Calculated properties

Formula	Symmetry	Case	measured	Functional	Remark	Result
SrPdAlSi2	I-4m2	-	-	HSE	-	density of states within about 0.2 eV of the Fermi level 0.198 states/eV per atom
CsScCdCl₆	P312	-	-	GGA-PBEsol	-	formation energy -1.9 eV per atom
potassium aluminate	P6₃/mmc	-	KAlO2 (cubic, Fd-3m): refractive index = 1.603 (single crystal, at 589 nm)	LDA	-	lowest optical phonon at the zone centre (negative if imaginary) 99.98 cm⁻¹; mean electronic relative permittivity 3.280; long-wavelength refractive index (mean over directions) 1.811; birefringence (extraordinary less ordinary index) 0.028
PbSnSeTe	P2/m	-	-	LDA	-	volume 29 Å³ per atom
ZnScTlSSe3	P1	-	-	LDA	-	hole mass (harmonic mean over directions) 0.423 m_e
CuTi₂Sb₂P	Cm	-	-	PET-OMAD-S (machine-learned potential)	doubtful: it relaxed to a cell whose proportions differ from the given one's by over 8%	formation energy -0.4 eV per atom
HfTi₂GeC₄	P3m1	on the lattice of HfTi2SiC4	-	r2SCAN50	-	theoretical band gap 3.8 eV
arsenopyrite-type FeAsTe	-	-3% uniaxial strain along [010]	-	N12	-	volume 17 Å³ per atom